| crystal | symmetry | system | theory | remark | result |
|---|---|---|---|---|---|
| monoclinic HfO2 | P21/c | Pd on Hf's site, charge +2, spin 1, about C1 symmetry, nucleus: O with 3 Hf at 2.16 to 2.22 Å, 2.61 Å from the atom with the most spin | DFT-HSE06 | - | ¹⁷O A-tensor eigenvalue of smallest magnitude 35.5 MHz; intermediate-magnitude principal value of the ¹⁷O hyperfine tensor 36.1 MHz; largest-magnitude principal value of the ¹⁷O hyperfine tensor -145 MHz; core correction A1c to the ¹⁷O Fermi-contact hyperfine coupling 51.6 MHz |
| amorphous gallium-zinc oxide (2:1 Ga:Zn) | - | O atom (bonded to 1 Ga and 2 Zn; 2.93 Å from the defect) at an O vacancy (charge 0; the missing O was bonded to 3 Ga; nearest metals Ga at 1.4 Å, Ga at 1.6 Å, Ga at 2.0 Å, Zn at 3.4 Å and Ga at 3.5 Å) | DFT-r2SCAN | not checked against measurements; a learned potential made the glass; with the core hole its sign may differ | initial-state oxygen 1s core-electron binding energy minus its mean value in the film without defects -0.56 eV; O 1s BE shift (initial state only, same atom, defective minus pristine) -0.12 eV |
| RuCl2(CO)3 adsorbed on Ru(0001) precovered with 3.9 CH3 per nm² | - | 1.02 nm² cell | optB88-vdW//rev-vdW-DF2 | the same calculation in rev-vdW-DF2 missed its lab check on clean surfaces; it may split as it lands; an adsorbed state may be short-lived | change in E_ads with respect to the pristine surface (positive = less strongly bound) 0.26 eV |
| HF-modified Si(100) (6.8 HF nm⁻² added to the bare p(2×2) buckled-dimer surface) | - | recoil ejection of H from the surface, momentum imparted along the outward normal to H lying 1.88 Å below the uppermost atom and held to the surface by 1 H-Si bond, 1.18 nm² surface cell at 0 K | HSE06 on r²SCAN geometries | the same calculation in r2SCAN missed its lab check on differences between elements' cohesive energies | energy to remove a neutral H atom to infinity without relaxation 3.50 eV |
| gaseous WO2Me | - | name: methyldioxotungsten | binary-encounter-Bethe (BEB) theory on G0W0 levels//ωB97X-D3(BJ) | not checked against measurements | maximum of the total ionization cross section σ_ion(E) for electron collisions 11.1 Å²; electron impact energy at maximum σ_ion 82 eV |
| clean Ni(111) single-crystal surface | - | ordered monolayer of the sulfonic acid C8H18O3S (R-SO3H → RSO3* + ½ H2, R = octyl) | optB88-vdW on rev-vdW-DF2 geometries | this kind of calculation missed its lab check | surface coverage that minimizes the energy per molecule (out of 3.21, 3.85 and 4.81) 4.81 molecules/nm² |
| the gas-phase ligand exchange Ru(C2H5)Cp(CO)2 + GeH4 → RuHCp(CO)2 + GeH3CH2CH3 | - | - | transition-state theory with Eckart tunneling on r²SCAN-D4//ωB97X-D3(BJ) | not checked against measurements; part of the path wasn't followed, so the barrier may be higher | log10 of the high-pressure-limit rate constant (cm³ molecule⁻¹ s⁻¹) at 100 °C -39.0; log10 of the high-pressure-limit rate constant (cm³ molecule⁻¹ s⁻¹) at 200 °C -33.5; log10 of the high-pressure-limit rate constant (cm³ molecule⁻¹ s⁻¹) at 300 °C -30.0; log10 of the high-pressure-limit rate constant (cm³ molecule⁻¹ s⁻¹) at 400 °C -27.4 |
| N diffusion along the Σ3 (111)[1-10] symmetric tilt grain boundary in bcc Mo | - | - | RPBE | the same calculation in r2SCAN missed its lab check | activation enthalpy of diffusion in the [1-10] direction, including any defect formation enthalpy 1.79 eV; activation enthalpy of diffusion in the [11-2] direction, including any defect formation enthalpy 1.81 eV; activation energy difference relative to bulk diffusion, along the easiest direction 1.10 eV; ΔQ + E_seg for the direction of lowest activation energy, with ΔQ = Qgb − Q_bulk -1.14 eV |
| amorphous In-Ga-Zn oxide (In:Ga:Zn = 1:4:1) | - | Ga atom (neighbours O at 1.88, 1.89 and 1.93 Å; H at 1.53 Å; nearest metal Ga at 2.87 Å; 1.53 Å from the defect) at an O vacancy holding one H (charge -1; as H on metal; the missing O was bonded to 3 Ga; nearest metals Ga at 1.7 Å, Ga at 1.7 Å, Ga at 1.7 Å, Ga at 3.5 Å and Ga at 3.7 Å) | HSE06 ΔSCF on r²SCAN geometries | not checked against measurements; a learned potential made the glass; metals trap two of the electrons, and in HSE06 such forms are almost never as stable as charge +1; without the cell's charged background, about 0.2 eV higher per unit of positive charge | Ga 2p chemical shift in binding energy, referenced to the average of all Ga sites in the defect-free film -0.75 eV |
| hydrogen-free diamond(100) (2×1) symmetric-dimer surface | - | Cl atom (bonded to Hf, and to C of the surface) of intact adsorbed HfCl4, adsorbed at a surface density of 0.99 × 10¹⁴ per cm² | HSE06 ΔSCF on r²SCAN+rVV10 geometries | its lab check passed, but had no case like this; a lower magnetic state wasn't used | Cl 2p3/2 BE (vs. E_vac of the adsorbate-free surface, one-point calibration to experiment) 205.86 eV |
| single Sb adatom on bare CoSi2(111), ending in a Si-Co-Si trilayer | - | - | transition-state theory on RPBE with r²SCAN+rVV10's prefactor | the same calculation in r2SCAN+rVV10 missed its lab check on barriers | hopping rate per path in the easiest direction at 25 °C 34 s⁻¹; hopping rate per path in the easiest direction at 100 °C 5000 s⁻¹; hopping rate per path in the easiest direction at 250 °C 1.5e+06 s⁻¹; hopping rate per path in the easiest direction at 400 °C 3.4e+07 s⁻¹ |
| β-SiC | - | Ag_Si center, 3C polytype, charge -1, spin 1, about C3v symmetry, nucleus: C with 4 Si at 1.87 to 1.89 Å, 2.91 Å from the atom with the most spin, mean of 3 alike | DD-PBE0 on HSE06 geometries | - | isotropic ¹³C hyperfine coupling constant 3.38 MHz; axial component b of the carbon-13 hyperfine tensor (A∥ = a + 2b) 1.28 MHz; integrated spin magnetization in the atom's Voronoi volume 0.021 electrons |
| α-cristobalite SiO2(101) surface with 4.9 single silanol groups per nm² | - | F atom (in a molecule with no bond to the surface; bonded to I; F-I 1.89 Å; one of 4 alike) of intact adsorbed IF5, adsorbed at a surface density of 0.61 × 10¹⁴ per cm² | r²SCAN+rVV10 | - | vertical offset Δz from the highest non-H atom of the pre-adsorption surface 1.5 Å |
| orthorhombic Si2CN4 | #41 | Cr_C center | r²SCAN with HSE06 band edges | less sure for a partly filled d or f shell; the host's gap may be too narrow; this method missed its lab check | (−/2−) level relative to the valence band maximum 4.20 eV; (−/2−) level's depth below the conduction band minimum 1.58 eV |
| Al(N(CH3)2)(MeCp) adsorbed on Al-terminated D023-ZrAl3(110) | - | - | rev-vdW-DF2 | - | shortest Al–Zr bond length between adsorbate and surface 2.75 Å; shortest aluminum-aluminum bond from adsorbate to surface 2.79 Å; shortest C–Al bond length between adsorbate and surface 2.44 Å; shortest N–Al bond length between adsorbate and surface 2.04 Å; longest C-C bond length in the adsorbate 1.49 Å; d_max(Al-C) within the adsorbate 2.52 Å |
| gas-phase reaction Mo(MeCp)(CO)(NO) + Si(OH)(CH3)(OSiH3)2 → MoH(OSi(CH3)(OSiH3)2)(MeCp)(CO)(NO) | - | second reactant: a molecular model of a silanol beside a methyl; surface modeled: a low-k organosilicate | PBE0-D3(BJ)//ωB97X-D3(BJ) | not checked against measurements | activation enthalpy at 298 K relative to the separated reactants on the singlet surface -45.9 kJ mol⁻¹ |
| freestanding (110)-oriented tetragonal ZrO2 (P42/nmc) thin film with a thickness of 6 cation layers | - | Miller indices based on a 3.6 × 3.6 × 5.2 Å unit cell, replacement of 3 O with 2 N, 1 such per 26 Å² cell on each surface | r²SCAN+rVV10 | not checked against measurements; it may have no barrier to the lower form; only metastable | mean bond distance from surface N to its 4 nearest-neighbor cations 2.21 Å; Bader partial charge averaged over surface nitrogen atoms bridging 4 cations -1.72 e; mean bond distance from surface O to its 2 nearest-neighbor cations 2.03 Å; Bader partial charge averaged over surface oxygen atoms bridging 2 cations -1.29 e |
| N on Si's site with added H near the interface of nitrided SiO2 on Si(001) | - | 2.6 Å into the Si from interface 1 | DFT-HSE06 | one site in one model; the passivant doesn't stay bonded at the defect | net spin polarization N↑ − N↓ in charge state 0 0.00 Bohr magnetons |
| Ce-doped polar orthorhombic ZrO2 (Pca2₁) with Ce on 12.5% of cation sites | - | on a (001) polar-phase template at 0% epitaxial strain, in its own energetically favored orientation, one Zr28Ce4O64 quasirandom configuration | r²SCAN+rVV10 | not checked against measurements | shortest edge length of the pseudo-cubic unit cell 5.112 Å; bpc (apc ≤ bpc ≤ cpc) 5.141 Å; longest pseudocubic lattice parameter 5.307 Å |
| In-Gd co-doped wurtzite AlN with 8.33% In and 8.33% Gd on the cation sites | - | fully relaxed, one Al40In4Gd4N48 SQS, lowest unconstrained polarization switching pathway found for 48 f.u. | HSE06 on r²SCAN+rVV10 geometries | not checked against measurements | polarization switching barrier 79.3 meV per formula unit |
| gaseous Si(GeH3)F3 | - | name: trifluoro(germyl)silane | G0W0@ωB97X-D3(BJ)//ωB97X-D3(BJ) | - | EB of occupied level 1 (numbered from the HOMO, degenerate levels grouped) 11.8 eV; EB of occupied level 2 (numbered from the HOMO, degenerate levels grouped) 13.0 eV; EB of occupied level 3 (numbered from the HOMO, degenerate levels grouped) 15.6 eV; EB of occupied level 4 (numbered from the HOMO, degenerate levels grouped) 16.1 eV; EB of occupied level 5 (numbered from the HOMO, degenerate levels grouped) 16.8 eV; EB of occupied level 6 (numbered from the HOMO, degenerate levels grouped) 17.3 eV |
| fluorinated wurtzite ZnO(10-10), with 11.9 F per nm² | - | C atom (bonded to 3 H and C; one of 2 alike) of intact adsorbed acetylacetone (enol), coverage 0.75 per nm² | r²SCAN+rVV10 | the surface is metastable, as it has a lower form; at best metastable, as a reacted form is lower; a bond of the surface opens | shortest C–H bond 1.09 Å; length of the longest carbon–hydrogen bond 1.10 Å; bond distance R(C–C) 1.47 Å; vertical offset Δz from the highest non-H atom of the pre-adsorption surface 1.4 Å |
| clean (110)-oriented GaSb surface | - | reaction H2S(g) → SH* + H* (dissociative adsorption; SH goes to the Ga atom and H to the Sb atom) at two bonded surface atoms (bare Ga and bare Sb), surface cell area 1.58 nm² | transition-state theory on ωB97M-V//r²SCAN+rVV10 | r2SCAN+rVV10 missed its lab check on barriers | common logarithm of the barrier-crossing frequency per free site, in s⁻¹, from the gas at 1 Torr and 400 °C -1.9; common logarithm of the barrier-crossing frequency per free site, in s⁻¹, from the gas at 1 Torr and 550 °C -1.0; common logarithm of the barrier-crossing frequency per free site, in s⁻¹, from the gas at 1 Torr and 700 °C -0.4; base-10 logarithm of the rate constant (s⁻¹) at 400 °C, with the adsorbed state as the initial state 3.8; base-10 logarithm of the rate constant (s⁻¹) at 550 °C, with the adsorbed state as the initial state 5.5; base-10 logarithm of the rate constant (s⁻¹) at 700 °C, with the adsorbed state as the initial state 6.6 |
| cubic In2O3 | - | N_O center, net spin moment: 1 μB for charge +2, 0 μB for charge +1 | DFT-HSE06 | one charge is never the lowest (negative U); the host also self-traps holes; such energies were too low in their lab check | vertical transition energy for radiative hole capture, initial charge state +1 0.33 eV |